First-principles data

formula & case & theory & remark & result \\
\hline
clean Mo(110) surface & reaction Si(NCO)4 → Si(NCO)3* + NCO* at a full inhibitor layer of aniline (bound by aniline → C6H6N* + ½ H2; 2.6 per nm²), 1.54 nm² cell & r2SCAN+rVV10 & an unconfirmed saddle & reacting Si-N distance at the transition state 2.32 Å; reacting N-Mo distance at the transition state 2.14 Å \\
model Ru native oxide: disordered RuO2 overlayer on Ru(0001), 3.8 OH per nm² & reaction Ru(tmm)(CO)3 → Ru(tmm)(CO)2* + CO (Ru(tmm)(CO)3 = tricarbonyl(trimethylenemethane)ruthenium) at a full inhibitor layer of butylphosphonic acid (bound by BuPO3H2 + OH* → PC4H10O3* + H2O; 3.8 per nm²), less one molecule per cell,, 1.57 nm² cell, gas at 10 Pa & transition-state theory on r2SCAN+rVV10 & not checked against measurements; from a constrained structure, not a true saddle; one patch of a glass that a learned potential made; the reference layer relaxed to a lower form; with estimated vibrations & log10 A (s⁻¹), reaction from the adsorbed state, 250 °C 12.8; log10 of the rate constant from the adsorbed state in s⁻¹ at 250 °C -21.0 \\
bare cubic-phase TaN(100) with a distortion & bis(ethylcyclopentadienyl)ruthenium adsorbed, 1.54 nm² cell & transition-state theory on optB88-vdW//r2SCAN+rVV10 & not checked against measurements; a structure isn't fully relaxed; its electronic state is in doubt; the ideal slab's distortion is peculiar to this cell & Arrhenius activation energy of molecular desorption at 250 °C 1.01 eV; lg(k_des/s⁻¹), molecular desorption, T = 150 °C 5.4; lg(k_des/s⁻¹), molecular desorption, T = 250 °C 7.8; lg(k_des/s⁻¹), molecular desorption, T = 350 °C 9.3; lg(k_des/s⁻¹), molecular desorption, T = 450 °C 10.4 \\
amorphous SiO2 after drying, with exposed, strained Si and a free OH coverage of 1.4 per nm² & reaction O-H* + Ru(tmm)(CO)3 → O-Ru(CO)3(tmm·H)* (Ru(tmm)(CO)3 = tricarbonyl(trimethylenemethane)ruthenium) at a full inhibitor layer of butanethiol (bound by BuSH → C4H9S* + H*; 0.7 per nm²), 1.45 nm² cell, gas at 10 Pa & transition-state theory on optB88-vdW//r2SCAN+rVV10 & not checked against measurements; from a constrained structure, not a true saddle; one patch of a glass that a learned potential made; the slab has a lower form; the true top may be higher; with estimated vibrations & log10(k_−1/s⁻¹) for the reverse step at 250 °C 0.7 \\
amorphous Si3N4 surface with 4.3 NH2 nm⁻² and 4.3 NH nm⁻² & reaction N-H* + Hf(NMe2)4 → N-Hf(NMe2)3* + HNMe2 (Hf(NMe2)4 = tetrakis(dimethylamido)hafnium) at a full inhibitor layer of (3-aminopropyl)triethoxysilane (bound by APTES → SiC9H22NO3* + H*; 1.7 per nm²), less one molecule per cell,, 1.16 nm² cell & optB88-vdW//r2SCAN+rVV10 & not checked against measurements; its edge-sharing tetrahedra may be unusually reactive; one patch of a glass that a learned potential made; the slab has a lower form & TS energy relative to separated reactants -0.88 eV; surface reaction barrier starting from the adsorbed state 0.33 eV; change in transition-state energy due to the inhibitor (inhibited − uninhibited, most favorable site on each) 0.05 eV; reaction energy from the separated reactants to the adsorbed products -1.06 eV; E(separated products) − E(separated reactants) -1.20 eV \\
a-Ta2O5 at 4.7 OH nm⁻² with surface-bound O-Mo(PhEt)(PhEt·H)* from the bis(ethylbenzene)molybdenum + O-H* step that moves H onto a PhEt ring & reaction Mo(PhEt)(PhEt·H)* + H2 → MoH(PhEt)* + PhEt·H2, 1.27 nm² cell, gas at 10 Pa & transition-state theory on HSE06-D3(BJ)//r2SCAN+rVV10 & not checked against measurements; a lower path may exist; a structure isn't fully relaxed; its electronic state is in doubt; one patch of a glass that a learned potential made; the precursor's own reaction is doubtful; the reference surface isn't in its lowest form; the saddle may be that of another motion; the slab has a lower form; the surface rearranged as it relaxed & log10(k_−1/s⁻¹) for the reverse step at 250 °C 8.2; log10 of the reactive sticking coefficient at 250 °C -9.8 \\
Si0.5Ge0.5(100), with OH on each dimer's Si and H on its Ge, on alternate sides of the row & tricarbonyl(trimethylenemethane)ruthenium adsorbed on a full inhibitor layer of (dimethylamino)trimethylsilane (bound by SiMe3(NMe2) + H* → SiC3H9* + C2H7N; 3.3 per nm²), 1.22 nm² cell, gas at 10 Pa & transition-state theory on ωB97M-V//r2SCAN+rVV10 & not checked against measurements; one random arrangement of the alloy; with estimated vibrations & common logarithm of the fraction of sites occupied by the intact molecule at equilibrium at 250 °C, disregarding reactions -9.4 \\
clean Pt(111) surface & reaction Hf(NMe2)4 → Hf(NMe2)3* + NMe2* (Hf(NMe2)4 = tetrakis(dimethylamido)hafnium) at a full inhibitor layer of butanal (bound by butanal → C4H7O* + ½ H2; 5.4 per nm²), 1.67 nm² cell, gas at 10 Pa & transition-state theory on r2SCAN+rVV10 & not checked against measurements; from a constrained structure, not a true saddle; the reference layer relaxed to a lower form; with estimated vibrations & log10 A (s⁻¹), reaction from the adsorbed state, 250 °C 7.9; log10 of the rate constant from the adsorbed state in s⁻¹ at 250 °C -24.8 \\
amorphous MoO3 with 4.1 OH per nm² (a model of molybdenum's native oxide), carrying the product of Ru(PhEt)(Et-chd) → Ru(PhEt)* + Et-chd & reaction Ru(PhEt)* + H2 → RuH(PhEt)* + H* (with that H on an atom that held the fragment), 1.46 nm² cell, gas at 10 Pa & transition-state theory on HSE06-D3(BJ)//r2SCAN+rVV10 & not checked against measurements; a lower path may exist; a structure isn't fully relaxed; from a constrained structure, not a true saddle; includes a rearrangement of the surface; its electronic state is in doubt; one patch of a glass that a learned potential made; the precursor's own reaction is doubtful; with estimated vibrations & log10 of the rate constant from the adsorbed state in s⁻¹ at 250 °C 5.2 \\
bare TiN(100) & reaction [C5H7O2]* + RuO4 → [C5H7O2]O2RuO2* at a full inhibitor layer of acetylacetone (enol) (bound by Hacac → C5H7O2* + ½ H2; 3.4 per nm²), 1.78 nm² cell, gas at 10 Pa & transition-state theory on r2SCAN+rVV10 & not checked against measurements; each molecule is taken to wait as the bound ion; its electronic state is in doubt; the adsorbed precursor is ionized, so this holds only at about one per cell; with estimated vibrations & log10 A (s⁻¹), reaction from the adsorbed state, 250 °C 10.8; log10 of the rate constant from the adsorbed state in s⁻¹ at 250 °C 1.2 \\
clean W(110) surface & reaction Zr(NMe2)4 → C8H23N4Zr* + H* (by C-H scission; Zr(NMe2)4 = tetrakis(dimethylamido)zirconium) at a full inhibitor layer of butanethiol (bound by BuSH → C4H9S* + ½ H2; 6.1 per nm²), 1.48 nm² cell & rev-vdW-DF2//r2SCAN+rVV10 & not checked against measurements; from a constrained structure, not a true saddle & TS energy relative to separated reactants 6.92 eV; surface reaction barrier starting from the adsorbed state 7.35 eV; change in transition-state energy due to the inhibitor (inhibited − uninhibited, most favorable site on each) 10.13 eV \\
amorphous HfO2 surface with an OH density of 6.7 nm⁻² & reaction O-H* + Hf(NEtMe)4 → O-Hf(NEtMe)3* + HNEtMe (Hf(NEtMe)4 = tetrakis(ethylmethylamido)hafnium) at a full inhibitor layer of ethanol (bound by EtOH + OH* → C2H5O* + H2O; 5.9 per nm²), 1.19 nm² cell & r2SCAN+rVV10 & not checked against measurements; a lower path may exist; crowded by its periodic images; from a constrained structure, not a true saddle; one patch of a glass that a learned potential made & surface reaction barrier starting from the adsorbed state 5.21 eV \\